Simulation summary

DFT (r2SCAN) predicts that FeP (I41md) (remark: doubtful) has a lowest Γ-point phonon frequency excluding acoustic modes (imaginary reported as negative) of 136.1 cm-1.
DFT (r2SCAN) gives Ge2Ta2TiZr (I4mm) a lowest Γ-point phonon frequency excluding acoustic modes (imaginary reported as negative) of 116.2 cm-1.
DFT-LDA gives FeGePtRh (F-43m) a lowest Γ-point phonon frequency excluding acoustic modes (imaginary reported as negative) of -29.67 cm-1.
AM05 predicts that P2Zn (Pna21) has a lowest Γ-point phonon frequency excluding acoustic modes (imaginary reported as negative) of 82.92 cm-1.
r2SCAN+D3(BJ) predicts that C5N4 (R3c) (at 0.5 GPa) has a lowest Γ-point phonon frequency excluding acoustic modes (imaginary reported as negative) of 59.69 cm-1.
MACE-MPA-0 (machine-learned potential) gives Hg5Se3Te2 (R3m) a lowest Γ-point phonon frequency excluding acoustic modes (imaginary reported as negative) of 18.39 cm-1.
DFT (PBEsol) predicts that α-N3Rb has a lowest Γ-point phonon frequency excluding acoustic modes (imaginary reported as negative) of 69.54 cm-1, an average ε∞ of 2.598, an orientationally averaged refractive index in the long-wavelength limit of 1.612 and a signed birefringence (nε − nω) of -0.212.
SevenNet-0 (machine-learned potential) predicts that SeSnSrTe (Pmm2) has a lowest Γ-point phonon frequency excluding acoustic modes (imaginary reported as negative) of 35.30 cm-1.
DFT (PBEsol) predicts that AsGa4In3P6 (R3m) ((0001) biaxial strain, ε = -3%) has a lowest Γ-point phonon frequency excluding acoustic modes (imaginary reported as negative) of 32.89 cm-1.
PBEsol+D3(BJ) predicts that CdI2-type S2Si (uniaxial strain ε = +0.5% along [11-20]) has a lowest Γ-point phonon frequency excluding acoustic modes (imaginary reported as negative) of 250.7 cm-1.
SevenNet-0 (machine-learned potential) predicts that Ta4VC2N3 (P3m1) has a lowest Γ-point phonon frequency excluding acoustic modes (imaginary reported as negative) of 39.81 cm-1.
SevenNet-l3i5 (machine-learned potential) gives WTaMoRu (P4mm) a lowest Γ-point phonon frequency excluding acoustic modes (imaginary reported as negative) of 89.10 cm-1.
DFT (PBEsol) predicts that HgAs2S4 (C2/m) has a lowest Γ-point phonon frequency excluding acoustic modes (imaginary reported as negative) of -34.09 cm-1.
SevenNet-0 (machine-learned potential) predicts that CGaOSc (R-3m) has a lowest Γ-point phonon frequency excluding acoustic modes (imaginary reported as negative) of 80.28 cm-1.
DFT (r2SCAN) predicts that tetragonal KNbO3 has a lowest Γ-point phonon frequency excluding acoustic modes (imaginary reported as negative) of -122.2 cm-1, an average ε∞ of 5.071, an orientationally averaged refractive index in the long-wavelength limit of 2.252 and a signed birefringence (nε − nω) of -0.220. When KNbO3 (Amm2) is measured, the electronic permittivity is 4.5 (single crystal, at 1060 nm, square of refractive index at 1.06 um) and the refractive index is 2.2912 (single crystal, at 600 nm). When KNbO3 (orthorhombic, Amm2) is measured, the size of the birefringence is 0.1323 (single crystal, at 1064 nm).
AM05 predicts that BrI2Li2Na (I4/mmm) (under an applied pressure of 2 GPa) has a lowest Γ-point phonon frequency excluding acoustic modes (imaginary reported as negative) of 48.40 cm-1, an average ε∞ of 3.869, an orientationally averaged refractive index in the long-wavelength limit of 1.967 and a signed birefringence (nε − nω) of -0.027.
MACE-MPA-0 (machine-learned potential) gives HfSi2O6 (Cm) a lowest Γ-point phonon frequency excluding acoustic modes (imaginary reported as negative) of 146.4 cm-1.
hybrid DFT (HSE06) predicts that InNZr3 (Pm-3m) has a lowest Γ-point phonon frequency excluding acoustic modes (imaginary reported as negative) of 21.89 cm-1.
DFT (PBEsol) gives CaMgTl2 (Fm-3m) a lowest Γ-point phonon frequency excluding acoustic modes (imaginary reported as negative) of 63.02 cm-1.
DFT (r2SCAN) gives Ag5Sr (F-43m) a lowest Γ-point phonon frequency excluding acoustic modes (imaginary reported as negative) of 48.69 cm-1.
DFT (r2SCAN) predicts that tetragonal Ag2CdI4 (I-42m) ((100) biaxial strain, ε = -2.4%) has a lowest Γ-point phonon frequency excluding acoustic modes (imaginary reported as negative) of 28.22 cm-1, an average ε∞ of 4.362 and an orientationally averaged refractive index in the long-wavelength limit of 2.088.
DFT (r2SCAN) predicts that K2Rb2SSe (Pmn21) ((010) biaxial strain, ε = +0.5%) has a lowest Γ-point phonon frequency excluding acoustic modes (imaginary reported as negative) of 46.13 cm-1, an average ε∞ of 3.329 and an orientationally averaged refractive index in the long-wavelength limit of 1.824.
rVV10 predicts that C2CuN3 (Cmcm) ((010) biaxial strain, ε = -1%) (remark: doubtful: it relaxed to a cell whose proportions differ from the given one's by over 8%) has a lowest Γ-point phonon frequency excluding acoustic modes (imaginary reported as negative) of -27.21 cm-1.
PET-OMat-S (machine-learned potential) gives Al5Pt4Rh (P4/mmm) a lowest Γ-point phonon frequency excluding acoustic modes (imaginary reported as negative) of 41.90 cm-1.